HSE06 run on a Ge dangling bond (backed by three Si) near the interface of SiO2 on relaxed Si0.75Ge0.25(001), 0.6 Å into the Si0.75Ge0.25 from interface 2 (remark: one site in one model; one charge is only metastable; this method failed its lab check on Si and SiC) finished: defect transition level (+1/0) above E_V of Si0.75Ge0.25 = -0.23 eV, E_C − E_t (+1/0, Si0.75Ge0.25) = 1.24 eV, (+1/0) charge transition level above the VBM of amorphous SiO2 = 3.80 eV, E_CBM(a-SiO2) − ε(+1/0) = 3.67 eV